Crystal, System, Method, Calculated minimum vertical band gap [eV], experimental value
rock-salt strontium sulphide, under 1 GPa, GW (G₀W₀@PBE), 4.513, "SrS (NaCl type, Fm-3m) at ambient pressure: smallest direct gap 4.83 eV (single crystal, 2 K, direct gap at X point)"